DFT results

bare RuAl(110) surface, surface Ru atom (bonded to 6 Al and 4 Ru, and to C and Ga of the adsorbate; 0.2 Å above the adsorbate-free surface's top heavy atom) beside intact adsorbed GaEt3, coverage 1.00 per nm² | r2SCAN ΔSCF on r2SCAN+rVV10 geometries (remark: its lab check passed, but had no case like this; partly dissociated, with a bond stretched by over 18%; at best metastable, as a reacted form is lower) | Ru 3d5/2 chemical shift referenced to the substrate's own Ru 3d5/2 line 0.27 eV | Ru 3d5/2 initial-state shift vs. the substrate line 0.26 eV | Ru 3d5/2 final-state shift vs. the substrate line 0.01 eV